{"compound": "Mg3Hf2NbN6", "space_group": "C2/m", "method": "r2SCAN meta-GGA", "density of states at the Fermi energy [per eV per atom]": 0.16}